Crystal & Case & Theory & Remark & Mean ICOHP in the starting surface of the nitrogen–silicon back bonds that remain intact, surface N subsequently bonded to 1 added H [eV] & Average N-Si back-bond ICOHP after surface modification (unbroken bonds, surface N with 1 added H) [eV] \\
\hline
reconstruction of the clean β-phase Si$_3$N$_4$ (0001) face, decorated with 12.0 hydrogen adatoms per nm² & cell area 1.50 nm² & r2SCAN+rVV10 & a rebuilt layer, which a real surface needn't reach; from a provisional projection & -8.06 & -8.35 \\